Computed values

## B1 magnesium monoxide, hydrogen interstitial (H_i), charge -1, atom: Mg with 1 H at 1.76 Å and 6 O at 2.14 to 2.25 Å, 1.8 Å from the defect
DFT (r2SCAN) results
Mg Bader charge q (ground state): 1.67 e
Δq_Bader(Mg) relative to the pristine bulk: 0.00 e